| compound | symmetry | case | method | remark | result |
|---|---|---|---|---|---|
| ZnGePAs | Cc | - | r2SCAN | - | formation energy per atom -0.3 eV per atom |
| trigonal TaFeTe2 (tantalum iron telluride) | #156 | - | rVV10 | without LO-TO splitting | highest phonon wavenumber at q = 0 (without LO–TO splitting) 251 cm-1 |
| orthorhombic SrPd5Bi2 intermetallic | #71 | (001)-oriented surface, 11.5 Å film | r2SCAN | - | E_vac − EF 4.4 eV |
| triclinic Pt2Au2Cu3 intermetallic | #2 | In_Au center, 1 in 8 | LDA | - | average DOS within approximately ±0.4 eV of the Fermi level 0.417 states/eV per atom |
| cubic CuCoCr4S8 (copper cobalt chromium sulfide) | #216 | neutral Vac_S center (next to 3 Cr and 1 Cu), 28-atom cell | r2SCAN | - | average DOS within approximately ±0.4 eV of the Fermi level 0.222 states/eV per atom; spin polarization around the Fermi energy 69.14 %; total magnetic moment per cell 30 μB; max. atomic spin moment ms 3.041 μB |
| tetragonal SFRO(100) surface | - | 8.3 Å film | r2SCAN | doubtful | average nearest-neighbor distance ⟨dNN⟩ 1.978 Å; extent of the slab's atomic coordinates along the surface normal 8.338 Å; minimum interatomic distance 1.729 Å |
| tetragonal NiCu2Al4 intermetallic | #139 | neutral Vac_Cu center, 28-atom cell | optB88-vdW | - | average DOS within approximately ±0.4 eV of the Fermi level 0.268 states/eV per atom |
| hexagonal Ni3GeSi | #187 | - | PBEsol | - | minimum optical phonon frequency ω_min at the Γ point (imaginary modes negative) 133.8 cm-1 |